DFT results

Ti4TaCrGe4 (P3m1) by PBEsol => density 6.732 g/cm^3, ⟨dNN⟩ 2.477 Å, lattice parameter a 3.421 Å, unit-cell edge length c 17.40 Å, avg. NN distance at the Ge site (6 neighbors) 2.522 Å
Mn3Cr3Ge2 (R32, rhombohedral) by r2SCAN => density 8.452 g/cm^3, ⟨dNN⟩ 2.315 Å, lattice parameter a 6.374 Å, unit-cell edge length c 7.808 Å, avg. NN distance at the Mn site (14 neighbors) 2.620 Å
CoNiAl5 (R3m, rhombohedral) by r2SCAN => density 4.358 g/cm^3, ⟨dNN⟩ 2.494 Å, lattice parameter a 2.785 Å, unit-cell edge length c 42.96 Å, avg. NN distance at the Ni site (12 neighbors) 2.619 Å
MgTaRuCu (P42/mmc, tetragonal) by r2SCAN => density 10.21 g/cm^3, ⟨dNN⟩ 2.697 Å
NbPt8 (I4/mmm) by r2SCAN => density 19.73 g/cm^3, ⟨dNN⟩ 2.752 Å, lattice parameter a 8.407 Å, unit-cell edge length c 3.938 Å, avg. NN distance at the Pt site (8 neighbors) 2.778 Å
YScTl2S4 (P2/m, monoclinic) by HSE06 => density 5.621 g/cm^3, ⟨dNN⟩ 2.788 Å, lattice parameter a 6.771 Å, b-axis lattice constant 3.909 Å, unit-cell edge length c 7.821 Å, conventional unit-cell parameter β 106.7 °
Cd7Se5Te2 (R3m) by r2SCAN => density 5.561 g/cm^3, ⟨dNN⟩ 2.680 Å, lattice parameter a 4.427 Å, unit-cell edge length c 75.85 Å, avg. NN distance at the Cd site (4 neighbors) 2.712 Å
ordered Sr0.5Ba0.5NbO3 (P4/mmm, tetragonal) by r2SCAN => density 6.247 g/cm^3, ⟨dNN⟩ 2.193 Å, lattice parameter a 4.069 Å, unit-cell edge length c 8.135 Å, avg. NN distance at the Nb site (6 neighbors) 2.034 Å